Simulation summary

When hexagonal Pd$_{2}$Si [P$\bar{6}$2m, no. 189] (Fe$_{2}$P-type phase, under pure shear stress on (01$\bar{1}$0) along [0001]) is calculated with r2SCAN (remark: not checked against measurements; approximate; only a few wavevectors were tested), the true stress at the first instability (an elastic one) is 7.87 GPa and the engineering shear strain at the first instability is 8.1 %.

When diffusive transport of hafnium along the Σ3[1$\bar{1}$0](111) symmetric tilt GB in copper (fcc) is calculated with RPBE (remark: the same calculation in r2SCAN missed its lab check), the activation energy including any defect formation (along [1-10]) is 1.41 eV, the activation energy including any defect formation (along [11-2]) is 1.41 eV, the activation energy in the easiest direction minus the bulk's is -0.04 eV and the activation energy in the easiest direction minus the bulk's, plus the segregation energy is 0.00 eV.

When Cl incorporated on the Sb sublattice in cubic AlSb (zero net charge, vacancy-interstitial-type complex with chlorine off-center, concentration 1x10^20 cm^-3) is calculated with r²SCAN + T-matrix and Boltzmann transport (remark: this method missed its lab check), the mean phonon-defect scattering rate from the force-constant change alone (0.5 THz) is 0.35 ns⁻¹, the mean phonon-defect scattering rate from the force-constant change alone (1 THz) is 27 ns⁻¹, the mean phonon-defect scattering rate from the force-constant change alone (1.5 THz) is 86 ns⁻¹, the mean phonon-defect scattering rate from the force-constant change alone (2 THz) is 71 ns⁻¹ and the mean phonon-defect scattering rate from the force-constant change alone (3 THz) is 73 ns⁻¹.

When the step in which adsorbed CH$_{2}$CHCCCHCHC and adsorbed O react to give adsorbed CHCHCCCHCHC and adsorbed OH on Ir(100) is calculated with harmonic transition-state theory on RPBE//rev-vdW-DF2, the log10 of the forward rate constant in s⁻¹ (200 °C, per site at unit coverages) is 1.6, the log10 of the forward rate constant in s⁻¹ (300 °C, per site at unit coverages) is 3.6, the log10 of the forward rate constant in s⁻¹ (400 °C, per site at unit coverages) is 4.9 and the log10 of the backward rate constant in s⁻¹ (300 °C, per site at unit coverages) is 1.2.

When the reaction SiHCl3* → SiHCl2* + Cl* on Ru/Si-terminated CsCl-type RuSi(110) precovered with 3.1 PF3 per nm² (0.97 nm² cell) is calculated with harmonic transition-state theory on RPBE//rev-vdW-DF2 (remark: the path may rise further; only an estimate, as no saddle converged), the log10 of the backward rate constant in s⁻¹ (300 °C, per site at unit coverages) is 4.5 and the log10 of the reaction probability per collision from the gas (300 °C, if the layer doesn't block it) is -18.2.

We ran HSE06 on interstitial As in diamond (C) (minimum-energy geometry along the jump path) (remark: a rival form or path lies close; the same calculation in r2SCAN missed its lab check) and found that its relaxation volume (charge -1, Fermi level at the valence band top) is 22.1 Å³ and its relaxation volume (charge -1, Fermi level at the conduction band bottom) is 21.2 Å³.

We ran DD-PBE0 on HSE06 geometries on the F-N pair (F$_{O}$–N$_{O}$) in zircon-type HfSiO$_{4}$ (charge +1, spin 1/2, about Cs symmetry, nucleus: Hf with 6 O at 2.05 to 2.24 Å, 1 N at 2.19 Å and 1 F at 2.61 Å, 2.19 Å from the atom with the most spin) and found that its net spin on the atom (in its Voronoi cell) is -0.004 electrons.

We ran HSE06 on the Hf-vacancy pair (Hf$_{Ge}$–V$_{Ge}$) in alpha-quartz GeO$_{2}$ [P3$_{1}$21, no. 152] (charge -1, spin 1/2, about C1 symmetry, nucleus: Ge with 4 O at 1.73 to 1.85 Å, 2.73 Å from the atom with the most spin) and found that its quadrupole coupling eQVzz/h of ⁷³Ge is -30.6 MHz, its field-gradient asymmetry η is 0.37, its net spin on the atom (in its Voronoi cell) is -0.002 electrons, its net s spin on the atom (in its PAW sphere) is -0.003 electrons, its net p spin on the atom (in its PAW sphere) is -0.004 electrons and its net d spin on the atom (in its PAW sphere) is 0.002 electrons.

When the Ga-vacancy pair (Ga$_{Ti}$–V$_{O}$) in rutile (TiO$_{2}$) (charge 0, spin 1/2, about C1 symmetry, nucleus: Ti with 6 O at 1.86 to 2.03 Å, 2.83 Å from the atom with the most spin) is calculated with DD-PBE0 on HSE06 geometries (remark: hardly checked against measurements for such a metal; the defect's images may have set the spin's place; the orbital term is left out, and may be large), the axial ⁴⁷Ti hyperfine coupling b (A∥ = a + 2b) is -1.58 MHz.

When an O atom (neighbours Ga at 1.85 Å (which has 4 O), In at 2.12 Å (5 O), In at 2.25 Å (6 O)) in amorphous phase of In-Ga-Zn-O with 3:2:1 cation stoichiometry (non-defective cell, melt-quench realization 8, spectrum broadened by 1 eV, photon energies calibrated using the experimental ZnO peak) is calculated with LAK with a full core hole on r²SCAN geometries (remark: such values missed their lab check; a learned potential made the glass), the onset of the O K-edge absorption (where the cross-section reaches 0.25 Mb) is 531.69 eV, the centroid of the O K-edge absorption (over 528 to 548 eV) is 538.04 eV, the peak energy of the O K-edge absorption (1st of 4 peaks) is 533.9 eV, the peak energy of the O K-edge absorption (2nd of 4 peaks) is 536.1 eV, the peak energy of the O K-edge absorption (3rd of 4 peaks) is 538.6 eV and the peak energy of the O K-edge absorption (4th of 4 peaks) is 544.7 eV.

We ran PBEsol on HSE06 geometries on the Si-W pair (Si$_{Hf}$–W$_{Hf}$) in ordered Hf$_{0.5}$Zr$_{0.5}$O$_{2}$ [Pc, no. 7] (polar orthorhombic phase, Hf and Zr in alternate (001) planes, charge -1, spin 3/2, about C1 symmetry, nucleus: O with 1 Si at 1.67 Å and 2 Zr at 2.16 to 2.32 Å, 3.15 Å from the atom with the most spin) and found that its isotropic ¹⁷O hyperfine coupling a is -5.32 MHz, its axial ¹⁷O hyperfine coupling b (A∥ = a + 2b) is -0.99 MHz, its quadrupole coupling eQVzz/h of ¹⁷O is -4.29 MHz and its net spin on the atom (in its Voronoi cell) is 0.034 electrons.

When the etch step (*Ge)2GeF2 + HF(g) + H2O(g) → (*Ge)GeF3 + *GeH + H2O(g) (HF breaking the Ge-Ge back bond, with H2O as the proton's relay; once the site has reacted with 1 HF) on Ge(111), with one H on each top Ge atom (1.25 nm² cell) is calculated with transition-state theory on HSE06-D3(BJ)//r²SCAN+rVV10 with a ωB97M-V cluster correction (remark: r2SCAN+rVV10 missed its lab check on barriers; a lower path may exist), the log10 of the rate constant of crossing the barrier in s⁻¹ (from the adsorbed state, 25 °C) is -24.4, the log10 of the rate constant of crossing the barrier in s⁻¹ (from the adsorbed state, 250 °C) is -9.1 and the log10 of the rate constant of crossing the barrier in s⁻¹ (from the adsorbed state, 600 °C) is -0.9.

We ran LDA on r²SCAN+rVV10 geometries on the 180-degree domain wall lying in (010) in ferroelectric Pca21 Hf$_{0.750}$Zr$_{0.250}$O$_{2}$ (tetragonal distortion of opposite sign in the two domains, polar layers at the same height, Pbca locally, 1 random configuration, cell size 168 sites) (remark: not checked against measurements) and found that its mean barrier for the wall to move one step, held flat (with oxygen staying in its cation tetrahedron) is 601 mJ/m².

We ran r²SCAN ΔSCF on r²SCAN+rVV10 geometries on an Al atom (bonded to O and 2 C, and to N of the surface) of intact adsorbed AlMe2(OiPr) on (111) face of TiN with NH filling all positions of the missing next nitrogen layer (coverage 1.08 × 10¹⁴ cm⁻²) (remark: its lab check passed, but had no case like this; an idealized termination; its calibration, in a metal, may not carry over; the hole is probably overscreened in this small cell) and found that its core-level Al 2p3/2 binding energy (from the Fermi level, calibrated to one measured line) is 73.13 eV.

When an O atom (bonded to 2 Ga and 1 Zn; 2.20 Å from the defect) at an O vacancy (charge +2; the missing O was bonded to 1 In, 1 Ga and 2 Zn; nearest metals Ga at 1.9 Å, Zn at 2.3 Å, Zn at 2.3 Å, In at 2.8 Å and Zn at 3.4 Å) in amorphous phase of In-Ga-Zn-O with 1:3:2 cation stoichiometry is calculated with r2SCAN (remark: such values missed their lab check; a learned potential made the glass), the quadrupole coupling C_Q of ¹⁷O is 5.26 MHz and the field-gradient asymmetry η is 0.63.

When migration of the Fe$_{B}$–V$_{B}$ pair in cubic BN (path: the lowest for long-range travel, charge -3) is calculated with PBEsol (remark: not checked against measurements), the lowest principal value of the saddle's elastic dipole less the ground state's orientation average (positive if it expands the crystal) is -6.8 eV, the middle principal value of the saddle's elastic dipole less the ground state's orientation average (positive if it expands the crystal) is -3.2 eV and the highest principal value of the saddle's elastic dipole less the ground state's orientation average (positive if it expands the crystal) is 21.9 eV.

When an O atom (of a hydroxyl; neighbours In at 2.10 Å (which has 6 O), In at 2.12 Å (6 O); H at 0.982 Å; 0.98 Å from the defect) at interstitial H (charge +1; as a hydroxyl; nearest metals In at 2.5 Å, In at 2.5 Å, In at 2.6 Å, In at 2.9 Å and Ga at 3.0 Å) in non-crystalline In-Ga oxide of metal composition In:Ga = 2:1 is calculated with r²SCAN ΔSCF (remark: a learned potential made the glass; without the cell's charged background, about 0.2 eV higher per unit of positive charge), the core-level O 1s binding-energy shift (relative to its element's mean in the defect-free film) is 0.90 eV.

When a shorted capacitor of polar (Pca21) Hf0.5Zr0.5O2 (111) between Ru(0001) electrodes (6 cation planes thick, ordered alloy, hcp Ru strained to fit the film, single domain, polarization counted from cubic fluorite, with Ga in place of all the outermost cations and 1/2 O removed for each outermost cation at its top interface, polarized away from the top interface, at the interface that the polarization points toward) is calculated with r²SCAN+rVV10 (remark: not checked against measurements), the areal density of contacts from the film's Hf to the electrode's Ru is 13.3 per nm², the shortest length of contacts from the film's Hf to the electrode's Ru is 3.00 Å and the mean length of contacts from the film's Hf to the electrode's Ru is 3.31 Å.

We ran BEEF-vdW on rev-vdW-DF2 geometries on an ordered monolayer of the phosphonic acid C6H7O3P (R-PO(OH)2 → RPO3* + H2, R = phenyl) on bare Ag(111) (3.47 molecules per nm², 1 per cell) (remark: not checked against measurements) and found that its reaction energy per molecule (from the uncoated surface and the gas, negative if favourable) is -0.06 eV and its work function of the uncoated surface is 4.63 eV.

We ran r²SCAN molecular dynamics on the recoil ejection of AlH from the surface of initially clean Al(111) surface with H at a coverage of 7.3 × 10¹⁴ cm⁻² (collective outward surface-normal recoil of 3.967 eV on AlH, 2 Al-Al and 3 Al-H substrate bonds, Al 1.58 Å below the highest atom, 0.83 nm² cell, 0 K, one trajectory) (remark: the fragment may still share charge with the slab where its flight was stopped) and found that its angle of its flight from the normal (as the AlH4 comes clear) is 1 degrees, its kinetic energy of its lateral motion (as the AlH4 comes clear) is 0.00 eV, its kinetic energy of its rotation and vibration (as the AlH4 comes clear) is 0.17 eV, its kinetic energy of the slab (as the AlH4 comes clear) is 0.10 eV and its largest displacement in the slab (as the AlH4 comes clear) is 0.22 Å.

When the Si-Ti pair (Si$_{C}$–Ti$_{Si}$) in 4H-SiC [P6$_{3}$mc, no. 186] (most stable configuration of each charge state) is calculated with DD-r²SCAN (remark: not checked against measurements), the relaxation volume (charge 0) is 18.8 Å³, the slope of the formation energy with tensile biaxial strain in the (001) plane (charge 0) is -652 meV/% and the slope of the formation energy with tensile strain under uniaxial stress along [100] (charge 0) is -260 meV/%.

When the reaction O-GaEt2* + H2O → O-GaEt(OH)* + C2H6 (co-reactant's ligand exchange; following O-H* + GaEt3 → O-GaEt2* + C2H6; the grafted Ga is bonded to one O and one OH of the surface) on hydroxylated α-Al2O3(0001), with 15.3 bridging OH per nm² (1.37 nm² cell) is calculated with HSE06-D3(BJ)//r²SCAN+rVV10 (remark: not checked against measurements), the reaction energy (from the separated reactants to the separated products) is -1.06 eV, the reaction energy (from the separated reactants to the adsorbed products, before desorption) is -1.33 eV and the desorption energy of the gaseous product is 0.27 eV.

When the etch step (*Ge)2(*GeH)Si(OH) + H2O(g) → (*Ge)2Si(OH)2 + *GeH2 (H2O breaking the Si-Ge dimer bond) on Si$_{0.5}$Ge$_{0.5}$(100)-(2×1):H (one H per dimer atom) (Si site with initial bond lengths Si-O 1.66 Å and Si-Ge 2.39, 2.39, 2.46 Å, breaking the 2.46 Å bond, 1.22 nm² cell) is calculated with HSE06-D3(BJ)//r²SCAN+rVV10 with a ωB97M-V cluster correction (remark: r2SCAN+rVV10 missed its lab check on barriers; one random arrangement of the alloy), the activation barrier (from the adsorbed state) is 1.26 eV.

We ran RPBE ΔSCF on r²SCAN+rVV10 geometries on a Cl atom (in Cl4W; bonded to W, and to Co of the surface; one of 3 alike) of the adsorbed product of the step WCl5 → WCl4* + Cl* on adsorbate-free Co (0001) facet (coverage 1.19 × 10¹⁴ cm⁻²) (remark: its lab check passed, but had no case like this; the program warned about the relaxation's electronic state; the product may have lower forms) and found that its core-level Cl 2p3/2 binding energy (from the Fermi level, calibrated to one measured line) is 198.70 eV.

When a neutral Se atom on Ge's site in Cl-covered Ge(001)-2×1 (1.28 nm² cell) is calculated with rev-vdW-DF2//r²SCAN+rVV10 (remark: r2SCAN+rVV10 missed its lab check; includes a rearrangement of the surface), the segregation energy from the ninth atomic layer to the third atomic layer (under a dimer row) (negative if favourable) is -0.73 eV.

When a Ga atom (bonded to 4 O; 2.35 Å from the defect) at interstitial H (charge -1; as a hydroxyl; nearest metals Ga at 2.3 Å, Ga at 2.6 Å, In at 2.6 Å, Ga at 2.7 Å and In at 2.7 Å) in amorphous In-Ga oxide (In:Ga = 1:1) is calculated with r2SCAN (remark: such values missed their lab check; a learned potential made the glass; metals trap two of the electrons, and in HSE06 such forms are almost never as stable as charge +1; includes a lasting rearrangement of the glass), the quadrupole coupling C_Q of ⁷¹Ga is -9.3 MHz and the field-gradient asymmetry η is 0.48.

When the gas-phase oxidative addition of CH$_{4}$ to Pt(CH$_{3}$)$_{2}$(CO)$_{2}$ to form PtH(CH$_{3}$)$_{3}$(CO)$_{2}$ is calculated with transition-state theory with Eckart tunneling on r²SCAN-D4//ωB97X-D3(BJ) (remark: the same calculation in ωB97M-V missed its lab check on rates; may be far slower at low pressure), the log10 of the rate constant in cm³ molecule⁻¹ s⁻¹ (100 °C, high-pressure limit) is -44.1, the log10 of the rate constant in cm³ molecule⁻¹ s⁻¹ (200 °C, high-pressure limit) is -37.6, the log10 of the rate constant in cm³ molecule⁻¹ s⁻¹ (300 °C, high-pressure limit) is -33.2 and the log10 of the rate constant in cm³ molecule⁻¹ s⁻¹ (400 °C, high-pressure limit) is -30.1.

When the band of the Hf-O stretch of O bonded to C and Hf (mixed with the Hf-C stretch of CH3 bonded to Hf; one mode per cell) at the reacting site after the step O-H* + Hf(MeCp)2Me(OMe) → O-Hf(MeCp)Me(OMe)* + MeCpH on α-cristobalite SiO2(101) with 4.9 single silanols per nm² (1.6 nm² cell) is calculated with PBEsol (remark: not checked against measurements; the product may have lower forms; rough, from few k-points), the infrared intensity (per cell, summed over both in-plane directions) is 38 km/mol.

When the C-Ti pair (C$_{O}$–Ti$_{Zr}$) in m-ZrO$_{2}$ (charge +1, spin 1/2, on the O site with 3 Zr at a mean 2.09 Å, about C1 symmetry, nucleus: Zr with 7 O at 2.03 to 2.38 Å, 3.16 Å from the atom with the most spin) is calculated with DD-PBE0 on HSE06 geometries (remark: not checked against measurements; this charge is never the stable one), the quadrupole coupling eQVzz/h of ⁹¹Zr is -42.4 MHz.

We ran TASK on near-interface C_O in an a-SiO$_{2}$/a-InGaZnO$_{4}$ stack (6.4 angstroms inside the InGaZnO$_{4}$ (amorphous) from interface 2) (remark: one site in one model; shallow levels aren't counted; includes a wider rearrangement of the stack; its depth differs with its charge) and found that its stable charge with the Fermi level at the VBM of amorphous InGaZnO4 is 6 e and its stable charge with the Fermi level at the CBM of amorphous InGaZnO4 is 2 e.

When N$_{2}$H$_{4}$ on Rh(111) with 1.9 preadsorbed MeCp ligands per nm² (surface cell area 1.57 nm²) is calculated with rev-vdW-DF2 (remark: this method missed its lab check on clean surfaces), the adsorption energy (negative if bound) is -1.15 eV.

We ran HSE06 (partly with r²SCAN force constants) + T-matrix and Boltzmann transport on interstitial Na in ZB InP (charge state +1, free-carrier scattering neglected, defect concentration 1 × 10²⁰ cm⁻³) (remark: the same calculation in r2SCAN missed its lab check on dopants that give free carriers; the defect's scattering is probably a little low) and found that its lattice thermal conductivity at 200 K is 54.6 W/(m K), its lattice thermal conductivity at 400 K is 29.4 W/(m K) and its lattice thermal conductivity at 600 K is 19.7 W/(m K).